{"formula": "trigonal LiSrAlF₆", "sg": "P3̄1c", "xc": "r²SCAN", "mean atomic volume [Å^3/atom]": 12.7}